First-principles data

Within RPBE ΔSCF on r²SCAN+rVV10 geometries, a surface Cu atom (bonded to H and 8 Cu; level with the adsorbate-free surface's top heavy atom; one of 3 alike) beside the adsorbed product of the step N2H4 → NHNH2* + H* (N2H4 dissociates at a bond to H) on clean Cu(100) surface (surface coverage 0.99 nm⁻²) (remark: the product may have lower forms) is found to have a Cu 2p3/2 core-level binding energy (CLBE, Fermi-level reference, aligned to one measured peak) of 932.70 eV and a binding energy offset of the copper 2p3/2 photoemission peak from the substrate's own peak of -0.11 eV. Within HSE06 ΔSCF on r²SCAN+rVV10 geometries, a surface Cu atom (bonded to O, and to Cl of the adsorbate; 0.7 Å below the adsorbate-free surface's top heavy atom; Cu-O 1.85 Å, Cu-adsorbate Cl 2.10 Å) beside reacted Si(nPr)Cl3 (split into C3H7Cl2Si (on Cu and O) and Cl (on Cu)) on clean Cu2O(111) (surface coverage 0.81 nm⁻²) (remark: its lab check passed, but had no case like this; another termination may be more stable; the surface is metastable, as it has a lower form; includes a rearrangement of the slab; its calibration, in a metal, may not carry over; other products may be lower; less sure for a transition metal in a compound) is found to have a Cu 2p3/2 BE (vs. E_vac of the adsorbate-free surface, one-point calibration to experiment) of 937.79 eV.